First-principles data

hexagonal CsLiTe in P-6m2 by PBEsol+D3(BJ) -> min. optical phonon freq. at Γ (imag. as negative) 74.18 cm⁻¹